According to BEEF-vdW, niobium carbide (P-6m2) (+0.8% uniaxial strain parallel to [0001]) has a calculated energy band gap of 0.0 eV. In the lab, unstrained NbC (phase not stated) shows a band gap of 0 eV (a metal, no gap).

According to SCAN, FeMg<sub>6</sub>Ge<sub>2</sub> (P-62m) ((11-20) biaxial strain, ε = -4.5%) has a calculated energy band gap of 0.0 eV.

At the r2SCAN level, ZrZnPbAl (Pmmm) ((001) biaxial strain, ε = -1.6%) shows a calculated energy band gap of 0.0 eV.

According to PBEsol+DMFT, MnFe<sub>5</sub>Ni<sub>6</sub> (Cmmm) has a calculated energy band gap of 0.0 eV.

According to r2SCAN, Rh4AuMg3 (I41/amd) (at 5 GPa) has a calculated energy band gap of 0.0 eV.

At the HISS level, VMo<sub>3</sub> (Fm-3m) (at p = 2.5 GPa) shows a calculated energy band gap of 0.0 eV.

At the r2SCAN level, Pd<sub>6</sub>CuAl<sub>2</sub> (Fmmm) shows a calculated energy band gap of 0.0 eV.

At the HSE06 level, CsB<sub>3</sub>S<sub>5</sub> (P1) (-3% uniaxial strain parallel to [100]) shows a calculated energy band gap of 3.5 eV.

At the HSE06 level, GeO2 (Pbca) shows a calculated energy band gap of 4.1 eV. When GeO2 (rutile, P42/mnm) is measured, the band gap is 4.68 eV.

According to r2SCAN, Cu<sub>2</sub>SiSe<sub>3</sub> (Cc) (-2.4% biaxial strain in (010), no Poisson relaxation) has a calculated energy band gap of 0.9 eV.

At the r²SCAN+D3(BJ) level, C<sub>8</sub>H<sub>7</sub>NTe<sub>2</sub> (P2<sub>1</sub>) shows a calculated energy band gap of 0.6 eV.

At the PBEsol level, Ca2PdAu3In2 (P3m1) (at 4 GPa) shows a calculated energy band gap of 0.0 eV.